Crystal & Symmetry & System & Method & Result \\
\hline
AlCrUO$_{6}$ & P$\bar{3}$1c & - & r²SCAN+U & formation energy relative to the convex hull 12 meV per atom; calculated density 7.06 g cm⁻³ \\
EuMnI4 & P2/m & 151Eu Mössbauer spectrum & r²SCAN+rVV10 & chemical isomer shift of europium with respect to EuF$_{3}$ -12.5 mm/s; quadrupole coupling eQV_zz at the Eu site -5.62 mm/s; electric field gradient V$_{zz}$ at Eu -4.47 ×10²¹ V/m²; (V$_{xx}$ − V$_{yy}$)/V$_{zz}$ at the Eu site 0.11 \\
Cs3SnGe2Cl9 & P-3m1 & - & r²SCAN+rVV10 & in-plane (ab) electron effective mass 0.32 m0; effective electron mass in the c direction 0.29 m0 \\
C$_{12}$H$_{12}$NaO$_{12}$Yb & C222$_{1}$ & - & r²SCAN+rVV10 & C 2p orbital occupancy per atom 2.4; VBM-referenced center of mass of the occupied C 2p partial DOS -4.95 eV; O 2p orbital occupancy per atom 4.8; VBM-referenced center of mass of the occupied O 2p partial DOS -3.46 eV \\
Hf$_{3}$CrPt$_{12}$ & P4/mmm & - & r²SCAN & first-neighbor distance r(Hf–Pt) 2.78 Å; first-neighbor distance r(Cr–Pt) 2.79 Å; NN Pt–Pt separation 2.79 Å \\
MoH$_{2}$Br$_{8}$ & C2/m & - & HSE & computed energy band gap 0.98 eV \\
Ag$_{2}$HgSiTeSe$_{3}$ & Cm & - & r²SCAN+rVV10 & dE_g/dP 81.8 meV/GPa; computed hydrostatic deformation potential of the gap (dE_g/dlnV) -3.04 eV; computed rate of change of the minimum vertical gap with the natural logarithm of volume -2.24 eV; bulk modulus B 37.1 GPa \\
Ra2ZnMoO6 & Fm-3m & - & r²SCAN & first-neighbor distance r(Mo–O) 1.94 Å; first-neighbor distance r(Zn–O) 2.18 Å; first-neighbor distance r(Ra–O) 2.91 Å \\
filled beta-Mn-type Mo$_{3}$Pd$_{2}$N & - & - & r²SCAN & small-sphere absorption in water over the 400–700 nm range 8.3 μm²/μm³; small-sphere absorption in water over the 700–1350 nm range 2.7 μm²/μm³ \\
Ta6MnRu & I4/mmm & - & r²SCAN & compression modulus 231 GPa \\
Sc$_{5}$Ga$_{4}$Al & P4/mmm & - & r²SCAN & compression modulus 83 GPa \\
colquiriite-type LiSrGaF$_{6}$ & - & - & r²SCAN & computed smallest direct band-gap energy E$_{g}$,dir 7.54 eV \\
NaCa$_{2}$PuTe$_{4}$ & P2/m & - & r²SCAN+rVV10 shifted to the HSE06 gap & refractive index in the long-wavelength limit 2.52; optical permittivity ε$_{opt}$ 6.37; refractive index n (λ = 589 nm) 2.72; Δn (long-wavelength limit) 0.123; optical anisotropy Δn (589 nm) 0.155; lowest photon energy with direct absorption coefficient α$_{dir}$ ≥ 1 μm⁻¹ 1.75 eV \\
MoHoO₄Br & P1̄, No. 2 & - & r²SCAN shifted to the HSE06 gap & refractive index in the long-wavelength limit 2.02; optical permittivity ε$_{opt}$ 4.09; refractive index n (λ = 589 nm) 2.08; Δn (long-wavelength limit) 0.120; optical anisotropy Δn (589 nm) 0.133; Abbe number (ν$_{d}$) 24 \\
Cs2NaInBr4 & P2/m & - & r²SCAN+rVV10 & computed smallest direct band-gap energy E$_{g}$,dir 3.13 eV \\
Tl$_{2}$AgFeF$_{6}$ & R$\bar{3}$ & - & r²SCAN+U shifted to the HSE06 gap & refractive index in the long-wavelength limit 1.81; optical permittivity ε$_{opt}$ 3.26; refractive index n (λ = 589 nm) 1.85; Δn (long-wavelength limit) 0.012; optical anisotropy Δn (589 nm) 0.013; Abbe number (ν$_{d}$) 27 \\
Sr$_{3}$MgSn$_{3}$ & C2/m & - & r²SCAN & average Bader charge of Sr 1.33 e; average Bader charge of Mg 1.37 e; average Bader charge of Sn -1.79 e \\
TlCdCo$_{2}$Br$_{8}$ & P$\bar{1}$ & - & r²SCAN+U+rVV10 & net magnetization 0.00 μ_B/atom \\
Sr2RhPd4Sn3 & P-4m2 & - & r²SCAN & electric field gradient V$_{zz}$ at Sr 1.47 ×10²¹ V/m²; (V$_{xx}$ − V$_{yy}$)/V$_{zz}$ at the Sr site 0.68; Sr quadrupolar coupling constant C$_{Q}$ (absolute value) 10.8 MHz; maximum strontium nuclear quadrupole resonance (NQR) frequency 1.73 MHz; electric field gradient V$_{zz}$ at Rh -1.74 ×10²¹ V/m²; (V$_{xx}$ − V$_{yy}$)/V$_{zz}$ at the Rh site 0.00 \\
ZrNb$_{2}$Co & P2$_{1}$/m & - & r²SCAN & Zr 4d partial density of states at the Fermi level per eV per Zr atom 0.87; Nb 4d partial density of states at the Fermi level per eV per Nb atom 0.87; Co 3d partial density of states at the Fermi level per eV per Co atom 0.81 \\
NaAlVF6 & P-31c & - & r²SCAN+U & average volume per atom 12.2 A^3/atom \\
CeScSe$_{3}$ & Cmcm & - & r²SCAN & formation energy per atom -2.12 eV atom⁻¹ \\
HfPdZn$_{11}$ & C2/m & - & r²SCAN & bare conduction-electron plasma energy E$_{p}$ 5.17 eV; lowest bare plasma energy over all polarisations 4.59 eV; lowest plasmon frequency 12.97 eV; localised surface plasmon Q factor (−ε$_{1}$/ε$_{2}$) for 633 nm light 0.17; solar absorptance of an opaque sample 35 %; daylight transmittance of a 10 nm film 22 % \\
Bi$_{3}$InTe$_{4}$ & I4/mmm & - & r²SCAN+rVV10 & In 5p orbital occupancy per atom 1.5; Te 5s orbital occupancy per atom 1.8; Te 5s-band center vs. E$_{F}$ (occupied states) -11.69 eV; Te 5p orbital occupancy per atom 4.2; Te 5p-band center vs. E$_{F}$ (occupied states) -3.37 eV \\
V$_{3}$Al & P4/mmm & - & r²SCAN & average Bader charge of V 0.09 e; average Bader charge of Al -0.27 e \\
Sr2CuF6 & I4/mmm & - & r²SCAN+U & Bader volume averaged over Sr sites 17.0 Å3; Bader volume averaged over Cu sites 8.1 Å3; Bader volume averaged over F sites 13.1 Å3 \\
Pd2PtCu5 & I4/mmm & - & r²SCAN & DOS at E$_{F}$ with SOC 0.35 per eV per atom \\
La2VN2 & C2/m & - & r²SCAN & density of electronic states at ε$_{F}$ 0.56 per eV per atom \\
LaCeCuS$_{4}$ & P2$_{1}$/m & - & r²SCAN & average Bader charge of La 1.93 e; average Bader charge of Ce 1.89 e; average Bader charge of Cu 0.49 e; average Bader charge of S -1.08 e \\
tetragonal tungsten bronze K$_{2}$CeNb$_{5}$O$_{15}$ & - & - & r²SCAN+U & formation energy relative to the convex hull 0.0 meV per atom; calculated density 4.92 g cm⁻³ \\
Sc6PtP2Se3 & C2/m & - & r²SCAN & lightness (L*) 59; CIELAB a* (+ red, − green) 4; CIE b* -9; C* (CIELAB color) 10 \\
Ca$_{12}$Bi$_{4}$N$_{3}$Se & Im$\bar{3}$m & - & r²SCAN+rVV10 & Se 4p orbital occupancy per atom 5.4; Se 4p-band center vs. E$_{F}$ (occupied states) -5.16 eV \\